{"formula": "free-standing (010) slab of polar orthorhombic (Pca21) Hf₀.₅Zr₀.₅O₂ with 6 cation layers", "case": "spontaneous polarization along c, alternate-plane Hf/Zr ordering, 2×1 surface cell, unterminated, 2 Y_Hf and 1 V_O in a 53 Å² cell, dopants in the central cation layers", "xc": "r²SCAN on r²SCAN+rVV10 geometries", "remark": "not checked against measurements; includes a rearrangement of a face", "dopant solution energy (bixbyite Y₂O₃ consumed, monoclinic HfO₂ formed) [eV per Y]": -0.141, "abs. change in face-to-face E_vac offset (doped vs. undoped) [eV]": 0.14}